r2SCAN+U gives cubic MnZrF₆ in Fm3̄m, No. 225 a net magnetic moment of 0.00 μB/atom.

HSE06 hybrid DFT predicts that 2H-BaMnO3 in P63/mmc has a calculated band gap of 3.97 eV.